Calculated properties

| Formula | System | Functional | Remark | Vertical ionization energy [eV] | Adiabatic ionization energy [eV] | VEA [eV] | EA_ad [eV] | Vertical detachment energy of the anion [eV] |
|---|---|---|---|---|---|---|---|---|
| gaseous IO2 | name: iodine dioxide | r2SCAN-D4//ωB97X-D3(BJ) | not checked against measurements | 9.95 | 9.94 | 2.05 | 2.31 | 2.29 |